{"formula": "trigonal Pt4TeSe4", "sg": "P-3m1", "case": "spin-orbit: if heavy", "xc": "the bands' velocities (r2SCAN, with PBEsol's spin-orbit correction)", "plasma energy in r2SCAN, with any correction for spin-orbit coupling [eV]": 3.83}
{"formula": "orthorhombic NiCo2(AsO4)2", "sg": "Cmce", "xc": "r2SCAN+U", "largest atomic moment [μB]": 2.59, "magnetisation [T]": 0.00, "lead of parallel spins over the best other order [meV per magnetic atom]": -5}
{"formula": "Pt2SeS", "sg": "P-4m2", "case": "temperature: 300", "xc": "Boltzmann equation in PET-MAD, on a structure that the potential relaxed and DFT didn't", "share of the lattice thermal conductivity that is tunnelling between modes at 300 K by the Boltzmann equation in a learned potential [%]": 0.04, "share of the heat-carrying phonons' scattering that is by four-phonon collisions at 300 K by the Boltzmann equation in a learned potential [%]": 7.2, "free path beyond which half of the heat is carried at 300 K by the Boltzmann equation in a learned potential [nm]": 207.3, "lattice thermal conductivity along a at 300 K by the Boltzmann equation in a learned potential [W/(m K)]": 50.82, "lattice thermal conductivity along b at 300 K by the Boltzmann equation in a learned potential [W/(m K)]": 50.82, "lattice thermal conductivity along c at 300 K by the Boltzmann equation in a learned potential [W/(m K)]": 39.20}
{"formula": "rhombohedral Ag7Cd3Ga9Te20", "sg": "R3", "xc": "r2SCAN+rVV10", "volume [Å³/atom]": 29.9}
{"formula": "A15 Mo3Ge(211) slab", "sg": "Pm-3n", "xc": "r2SCAN", "work function [eV]": 4.24}
{"formula": "hexagonal Mg3Ti2AlB12", "sg": "P6mm", "xc": "r2SCAN", "shear modulus [GPa]": 148, "Young's modulus [GPa]": 351}
{"formula": "Rb2CdZn2Se4", "sg": "Ibam", "xc": "r2SCAN", "bulk modulus [GPa]": 24}
{"formula": "orthorhombic Cs5GeSbAs2", "sg": "Pnma", "xc": "Boltzmann equation in r2SCAN", "share of the lattice thermal conductivity that is tunnelling between modes in r2SCAN at 300 K [%]": 52, "ratio of the best direction's lattice thermal conductivity to the worst's at 300 K by the Boltzmann equation in r2SCAN": 1.72, "lattice thermal conductivity in its worst direction at 300 K by the Boltzmann equation in r2SCAN [W/(m K)]": 0.16, "mean width of the phonons, as a share of their frequency, in r2SCAN at 300 K [%]": 7.0, "mean lattice thermal conductivity at 300 K by the Boltzmann equation in r2SCAN [W/(m K)]": 0.22}
{"formula": "monoclinic V2BrClF4", "sg": "P2/m", "case": "temperature: 300", "xc": "r2SCAN+U+rVV10", "share of the heat-carrying phonons' scattering that is by four-phonon collisions at 300 K by the Boltzmann equation in r2SCAN+U [%]": 11.5, "free path beyond which half of the heat is carried at 300 K by the Boltzmann equation in r2SCAN+U [nm]": 10.4}
{"formula": "V2Mo2O11", "sg": "Pmn21", "xc": "r2SCAN+U", "volume [Å³/atom]": 13.4}
{"formula": "Zn2GaAl3", "sg": "Cmcm", "xc": "r2SCAN", "lowest plasma frequency of any direction [eV]": 7.77, "highest plasma frequency of any direction [eV]": 9.04, "root-mean-square Fermi velocity [10⁵ m/s]": 12.10, "resistivity times mean free path [10⁻¹⁶ Ω m²]": 9.2, "resistivity times mean free path, along the best axis [10⁻¹⁶ Ω m²]": 8.6, "resistivity times mean free path, along the worst axis [10⁻¹⁶ Ω m²]": 9.7}
{"formula": "tetragonal Cu2MgSnS4", "sg": "I-42m", "measured": "band gap 1.6 eV", "xc": "HSE06", "theoretical band gap [eV]": 1.48}